amorphous As18S82; DFT (r2SCAN) (remark: a learned potential made the glass); total dielectric constant (electronic + ionic) 6.10
amorphous Y$_{2}$O$_{3}$–SiO$_{2}$ (41.8 mol% Y$_{2}$O$_{3}$, 58.2 mol% SiO$_{2}$); r2SCAN with HSE06's shift (remark: a learned potential made the glass); theoretical Tauc optical gap 6.02 eV; refractive index at 633 nm 1.811
amorphous Sb33Ge30Se37; r2SCAN+rVV10 (remark: a learned potential made the glass); density ρ 5.293 g/cm^3; Young modulus 30.9 GPa; mean coordination number 3.00; avg. bond length 2.608 Å; formation energy per atom -0.0420 eV atom⁻¹
amorphous Zn78Al22 oxide; DFT (r2SCAN) (remark: a learned potential made the glass); total dielectric constant (electronic + ionic) 10.8
amorphous Zr59Al34Ta7 oxide; DFT (r2SCAN) (remark: a learned potential made the glass); total dielectric constant (electronic + ionic) 16.8
amorphous Ta$_{2}$O$_{5}$–ZrO$_{2}$–La$_{2}$O$_{3}$ (28.8 mol% Ta$_{2}$O$_{5}$, 56.1 mol% ZrO$_{2}$, 15.1 mol% La$_{2}$O$_{3}$); DFT (r2SCAN) (remark: a learned potential made the glass); total dielectric constant (electronic + ionic) 22.5
amorphous HfO$_{2}$–ZrO$_{2}$–TeO$_{2}$ (49 mol% HfO$_{2}$, 34 mol% ZrO$_{2}$, 17 mol% TeO$_{2}$); r2SCAN with HSE06's shift (remark: a learned potential made the glass); theoretical Tauc optical gap 4.27 eV; refractive index at 633 nm 2.135
amorphous GeO$_{2}$–TiO$_{2}$–Al$_{2}$O$_{3}$–TeO$_{2}$ (54.6 mol% GeO$_{2}$, 22.7 mol% TiO$_{2}$, 3.1 mol% Al$_{2}$O$_{3}$, 19.6 mol% TeO$_{2}$); r2SCAN+rVV10 (remark: a learned potential made the glass); density ρ 4.265 g/cm^3; Young modulus 65.8 GPa; cation coordination number (mean) 4.38; avg. bond length 1.824 Å; formation energy per atom -2.01 eV atom⁻¹